Computed values

titanium trisulfide (TiS3), neutral sulfur-site vacancy (4-fold site) in a sheet, cell size N_atoms = 32 by HSE06 (remark: doubtful) → electron affinity (EA) 4.55 eV
trigonal gallium aluminum nitride Ga5Al3N8 (space group #156), neutral gallium-site vacancy (site 5 of 5), cell size N_atoms = 48 by r2SCAN+rVV10 → cell spin magnetic moment 3 Bohr magnetons, maximum atom-resolved spin moment 0.578 Bohr magnetons
MgO (space group Fm-3m), (110) surface, 7.5 Å film by rigid-ion Morse (force field) → surface energy 2.02 J/m^2 [expt.: MgO (Fm-3m): mean surface energy = 1 J/m² (298 K)]
M'-YTaO4 (space group P2/c), (010) surface, 11.1 Å film by GGA-PBEsol → electron affinity (EA) 3.38 eV
cubic aluminum gallium phosphide AlGa3P4 (space group #215) by PBEsol+D3(BJ) → energy relative to the composition-weighted average of GaP and AlP in their F-43m forms 2.307 meV/atom
rhombohedral cadmium chloride (CdCl2) (space group #166), sheet, layer count 2 by LDA → energy of cleavage 0.22 J/m^2
NaCl-type ytterbium monosulfide by r²SCAN → highest Γ-point phonon frequency of the simulation cell 274.9 cm^-1
P-gold(I) bromide, sheet, layer count 2 by HSE06@PBE → electron affinity (EA) 3.14 eV